First-principles data

We ran HSE06 on r2SCAN geometries on hexagonal ZnO (P63mc) with Se substituting for 2.78% of the O atoms (1.2×10²¹ cm⁻³) (periodic dopants in the neutral charge state, lattice vectors of the r2SCAN-relaxed undoped host, spin-orbit effects omitted) (remark: not checked against measurements; the valence band edge is ill-defined) and found that its theoretical mean energy of the Se p level in the gap (above the valence band edge) is 0.20 eV, its theoretical bottom of the Se p level in the gap (above the valence band edge) is -0.02 eV, its theoretical top of the Se p level in the gap (above the valence band edge) is 0.45 eV, its filling of the Se p level in the gap is 100 % and its share on Se of the Se p level in the gap is 32 %.